Simulation summary

r2SCAN with a full core hole gives an O atom (neighbours Ga at 1.94 Å (which has 5 O), Zn at 2.02 Å (4 O), In at 2.11 Å (5 O), Zn at 2.27 Å (5 O)) in amorphous InGaZnO4 of low density (5.53 g/cm³) (defect-free, quenched sample 4, 1 eV broadening, energy scale calibrated to ZnO's measured peak) (remark: not checked against measurements; a learned potential made the glass) an oxygen K-edge photoabsorption cross section at peak 1 of 3 of 0.86 Mb, a peak absorption cross section at the oxygen K edge (2nd peak out of 3) of 0.94 Mb and a σ<sub>peak</sub> (O K-edge XAS, peak 3 of 3) of 0.48 Mb.